Simulation summary

We ran HSE06 hybrid DFT on ZnNiVO4 (C222_1, No. 20) and found that its sizes of the largest moments within atomic spheres (Ni) is 1.69 μB and its sizes of the largest moments within atomic spheres (V) is 0.79 μB.